Simulation summary

At the DFT-LDA level, rhombohedral Mg5Au (space group R32, #155) shows a formation energy from the elements of -0.21 eV/atom.
According to PBEsol+D3, rhombohedral GaAlPAs (space group R3m, #160) has a formation energy from the elements of -0.41 eV/atom.
According to r²SCAN, NaLiS2 (space group P63/mmc) has a formation energy from the elements of -1.00 eV/atom.
According to GGA-PBEsol, CoPt3GeSi3 (space group Pm) (remark: doubtful: it includes the strain energy of another functional's geometry) has a formation energy from the elements of -0.65 eV/atom.